Calculated properties

When the (11-20) surface of InAlSb2 in P3m1 (8.9 Å film) is calculated with r²SCAN, the EA is 3.83 eV. When a rhombohedral GeTe(11-20) slab (film 10.4 angstroms in thickness) is calculated with PBE, the EA is 4.01 eV. When GeTe (R3m) is measured, the electron affinity is 4.2 eV (2e+20 carriers per cm³, from Al-Al2O3-GeTe junction, tunnelling). We ran PBEsol on a rocksalt MgS(001) slab in Fm-3m (film 15.5 angstroms in thickness) and found that its EA is 2.72 eV. We ran HSE06@PBE on a trigonal Ga2AlN3(11-20) slab in P3m1 (film 6.3 angstroms in thickness) and found that its EA is 3.53 eV. We ran optB88-vdW on a (100) slab of HfO2 (approximately 8 Å thick, with S on the outermost O sites) and found that its EA is 5.20 eV. We ran PBE on a rhombohedral GaAlNP(11-20) slab in R3m (film 7.1 angstroms in thickness) and found that its EA is 4.43 eV. We ran LDA on a tetragonal LiGaO2(001) slab in P4_12_12 (film 4.8 angstroms in thickness) and found that its EA is 3.81 eV. We ran rev-vdW-DF2 on a sheet of alpha-SnO in P4/nmm (4 layers) and found that its EA is 3.95 eV. Experiment gives SnO (P4/nmm) an electron affinity of 3.8 eV (printed film about 4 nm thick, UPS). We ran HSE06@PBE on the (11-20) surface of MgCdZnO3 in P3m1 (6.7 Å film) and found that its EA is 4.13 eV. When a beta-Si3N4(0001) slab (film 7.3 angstroms in thickness) is calculated with PBE, the EA is 3.91 eV. In experiments on Si3N4 (amorphous), the electron affinity is 2.1 eV. When the (100) surface of GeSiO4 in Pmn21 (8.3 Å film) is calculated with PBEsol, the EA is 5.72 eV. When an orthorhombic ordered Si0.5Sn0.5(010) slab in Amm2 (16.9-Å-thick slab passivated with hydrogen) is calculated with PBEsol, the EA is 3.73 eV.